r2SCAN+U run on AlCr7O12 (R-3) finished: shear modulus μ = 124 GPa, Young's modulus = 317 GPa
r2SCAN run on CsLiFeCrV2O9 (P21/m) finished: shear modulus μ = 26 GPa, Young's modulus = 67 GPa
r2SCAN run on Sc2Co2Pd2CdIn (P4mm, no. 99) finished: shear modulus μ = 50 GPa, Young's modulus = 130 GPa
r2SCAN run on Ni3Mo5N8 (P6_3/mmc, no. 194) finished: shear modulus μ = 122 GPa, Young's modulus = 323 GPa